Calculated properties

Y₃FeIn₅ (#189)
functional: LDA
remark: not the ground state
formation energy per atom: -0.5 eV/atom